First-principles data

Formula	Space group	Case	Theory	Remark	Result
orthorhombic Ti3VO8	Cmmm	H_i^0 defect, calculated in a cell of 24 atoms	PBEsol	-	density of states within about 0.4 eV of the Fermi level 0.311 states/eV per atom; net spin moment of the cell 3 μB; largest spin moment on one atom 0.910 μB
Ru2Pt	R32	Cu substituting for Ru (next to 6 Pt and 6 Ru), 1 in 16	r²SCAN	-	density of states within about 0.4 eV of the Fermi level 1.080 states/eV per atom
rhombohedral AgAl	R-3m	Ag_Al^0 defect, calculated in a cell of 32 atoms	r2SCAN+D4	-	density of states within about 0.4 eV of the Fermi level 0.296 states/eV per atom
CdHfRe2Fe2	Pm	-	AM05	-	density of states within about 0.4 eV of the Fermi level 0.922 states/eV per atom; spin polarisation near the Fermi level -3.57 %; largest spin moment on one atom 1.647 μB
β-MoB2	R-3m	-	PBE	-	density of states within about 0.4 eV of the Fermi level 0.292 states/eV per atom
rhombohedral TiNiSi4	R-3m	Ti_Si^0 defect (10-fold site), calculated in a cell of 24 atoms	PBE	-	density of states within about 0.4 eV of the Fermi level 0.394 states/eV per atom
cubic Hf4C3N	Pm-3m	-	LDA	-	density of states within about 0.4 eV of the Fermi level 0.177 states/eV per atom; energy of mixing from HfN and HfC in the Fm-3m structure -51.93 meV/atom
trigonal TaSi5C6	P3m1	P_C defect (site 3 of 6), substituted fraction x = 1/24	PBE	-	density of states within about 0.4 eV of the Fermi level 0.195 states/eV per atom
C15 TaV2	Fd-3m	-	r²SCAN	doubtful	density of states within about 0.4 eV of the Fermi level 0.995 states/eV per atom
In3GaAsN3	Pm	-	PBEsol	-	density of states within about 0.4 eV of the Fermi level 0.099 states/eV per atom; energy of mixing from In3GaN4 and In3GaAs4 in the Pm structure 190.6 meV/atom
trigonal NbSi3C4	P3m1	N_C defect (site 4 of 4), 6.25% N doping	PW91	-	density of states within about 0.4 eV of the Fermi level 0.267 states/eV per atom
trigonal NbWS3Te	P3m1	I_Te defect, (0001) biaxial strain ε_∥ = +0.8% (ordered-cell indexing), 1 of 4 sublattice sites	rev-vdW-DF2	doubtful	density of states within about 0.4 eV of the Fermi level 0.332 states/eV per atom
W5Mo2	I4/mmm	-	PBE	-	density of states within about 0.4 eV of the Fermi level 0.521 states/eV per atom
trigonal TaNb2C3	P-3m1	-	rSCAN	-	density of states within about 0.4 eV of the Fermi level 0.331 states/eV per atom
hexagonal TaWMo2Se8	P-6m2	Sb_Mo defect, 16.7% Sb doping	optB88-vdW	-	density of states within about 0.4 eV of the Fermi level 0.299 states/eV per atom
orthorhombic NbWCN	Pmm2	-	PBE	-	density of states within about 0.4 eV of the Fermi level 0.125 states/eV per atom